Simulation summary

r2SCAN run on Ga3AlAs4 (R3m), Si substituting for Al (site 2 of 2), 1 in 6 (remark: doubtful) finished: substitution energy = 2.19 eV
HSE06 run on rhombohedral ZrBaP2 (R-3m), neutral Zr vacancy (VZr), 28-atom supercell, referenced to the pure elements (remark: doubtful: it includes the strain energy of another functional's geometry) finished: E_form = 8.28 eV